tetragonal Ce₃Ga₄Cl (I4/mcm), (110) surface plane, outermost layer half a layer of Ce₂Cl₂, subsurface Ce; DFT-r2SCAN; surface energy: 1.17 J/m2
Ag2CdSiTe4 (I-42m), Sm on Cd's site; r²SCAN+rVV10 with HSE06 band edges (remark: 4f levels left out); transition level above valence band (+1/0): 1.10 eV; transition level below conduction band (+1/0): 0.01 eV